[r2SCAN meta-GGA] Ti3SiC2 (P63/mmc), vacancy-mediated migration of Li, Si-site substitutional–vacancy pair, vacancy also on the Si site (remark: not checked against measurements): Eb(solute–vacancy), with Eb > 0 for attraction = -0.04 eV
[transition-state theory on RPBE with PBEsol's prefactor] one adsorbed Pb atom on an Rh(110) substrate (remark: the same calculation in r2SCAN+rVV10 missed its lab check on barriers): single-path hopping rate in the most favorable direction at 25 °C = 1.4e+07 s⁻¹, single-path hopping rate in the most favorable direction at 100 °C = 1.4e+08 s⁻¹, single-path hopping rate in the most favorable direction at 250 °C = 1.8e+09 s⁻¹, single-path hopping rate in the most favorable direction at 400 °C = 7.6e+09 s⁻¹
[r2SCAN meta-GGA] corundum (Al2O3), La at the Al position complexed with interstitial O, in the q = -2 charge state: Bader partial charge q on one oxygen atom lying 3.1 Å from the defect center = -1.67 e, Bader partial charge q on one aluminum atom lying 3.4 Å from the defect center = 2.51 e, Bader partial charge q on one aluminum atom lying 3.5 Å from the defect center = 2.51 e, Bader partial charge q on one oxygen atom lying 3.5 Å from the defect center = -1.66 e, Bader partial charge q on one oxygen atom lying 3.8 Å from the defect center = -1.65 e, Bader partial charge q on one aluminum atom lying 4.0 Å from the defect center = 2.51 e
[ωB97M-V//ωB97X-D3(BJ)] precursor complex in the gas-phase ligand metathesis of WH2Cl4 with AlH3 giving WH3Cl3 and AlH2Cl, S = 0 (remark: not checked against measurements): enthalpy relative to the separated reactants at 298 K = -108.4 kJ/mol
[HSE06 ΔSCF on r²SCAN+rVV10 geometries] bare β-Si3N4 (0001) surface, F atom (bonded to Si of the surface; one of 2 alike) of reacted F2 (split into 2 × F (on Si)), at a coverage of 0.67/nm² (remark: not checked against measurements; the surface is metastable, as it has a lower form; other products may be lower): F 1s core-level shift with respect to F bound to another F in gaseous F2 = -5.48 eV
[HSE06 hybrid DFT] tetragonal GeO2, Tc at the Ge position, charge 0, spin 3/2, about D2h symmetry, nucleus: Ge with 6 O at 1.86 to 1.91 Å, 3.46 Å from the atom with the most spin, mean of 4 alike (remark: the isotropic part lacks core polarization): isotropic component of the germanium-73 hyperfine tensor = -1.65 MHz, anisotropic ⁷³Ge hyperfine coupling constant b (A∥ = a + 2b) = -0.14 MHz
[G0W0@ωB97X-D3(BJ)//ωB97X-D3(BJ)] gaseous FeF(CO)4, name: tetracarbonylfluoroiron (remark: not checked against measurements): negative of the energy of occupied level 7 relative to vacuum, counted from the highest, degenerate levels grouped = 12.1 eV, negative of the energy of occupied level 8 relative to vacuum, counted from the highest, degenerate levels grouped = 12.1 eV, negative of the energy of occupied level 9 relative to vacuum, counted from the highest, degenerate levels grouped = 12.1 eV, negative of the energy of occupied level 10 relative to vacuum, counted from the highest, degenerate levels grouped = 12.7 eV, negative of the energy of occupied level 11 relative to vacuum, counted from the highest, degenerate levels grouped = 15.3 eV, negative of the energy of occupied level 12 relative to vacuum, counted from the highest, degenerate levels grouped = 15.4 eV
[HSE06-D3(BJ)//r²SCAN+rVV10] otherwise clean Ge(001)-(2×1) surface, reaction SnH2* → Sn* + H2(g) (elimination from an adsorbed fragment; the group's H leaves with one of its own H atoms) bridging the two atoms of one dimer (Ge and Ge), A = 2.56 nm² per surface cell (remark: not checked against measurements; the surface rearranged as it relaxed): activation energy relative to the initial point of the path = 0.89 eV, backward barrier from the adsorbed products = 0.73 eV